DFT results

MnPd2 intermetallic (Immm) by DFT-HSE06 (remark: not the ground state) => computed energy gap 0.00 eV